Computed values

With LDA, we obtain for Sc6Sn2O [No. 225] a density of states within about 0.2 eV of the Fermi level of 1.195 states/eV per atom.
Calculations on Ni2GaAl [No. 194] with rSCAN yield a density of states within about 0.2 eV of the Fermi level of 0.426 states/eV per atom and an energy relative to the Fm-3m structure of 42.14 meV/atom.
With HSEsol, we obtain for Ti3MnFe2 [No. 123] (P = 8 GPa) a density of states within about 0.2 eV of the Fermi level of 0.226 states/eV per atom, a spin polarisation near the Fermi level of -37.66 % and a largest spin moment on one atom of 1.127 μB.
With GGA-PBEsol, we obtain for MgPt2In [I4/mmm] (+3% biaxial strain in the (001) plane) a density of states within about 0.2 eV of the Fermi level of 0.444 states/eV per atom, a mean Fermi velocity of 6.700 10⁵ m/s, an energy relative to the unstrained cell of 14.31 meV/atom and a mean in-plane stress, positive in tension of 3.024 GPa.
Calculations on IrGe2 [No. 58] with AM05 yield a density of states within about 0.2 eV of the Fermi level of 0.390 states/eV per atom.
Calculations on SrAu2AlSn [No. 44] with r2SCAN+rVV10 yield a density of states within about 0.2 eV of the Fermi level of 0.457 states/eV per atom.
With GGA-PBEsol, we obtain for Zr2WRh [P4/mmm] a density of states within about 0.2 eV of the Fermi level of 0.683 states/eV per atom, a mean Fermi velocity of 3.778 10⁵ m/s, a shear modulus (Hill average) of 60.58 GPa, a Young's modulus (Hill average) of 163.6 GPa, an elastic constant C11 of 246.5 GPa and an elastic constant C12 of 175.5 GPa.
Calculations on SrYB2O6 [No. 148] with rMS-RPBEl (remark: doubtful: the average over energy may be far from the value at the Fermi level itself, and can even change the other way) yield a density of states within about 0.2 eV of the Fermi level of 0.828 states/eV per atom.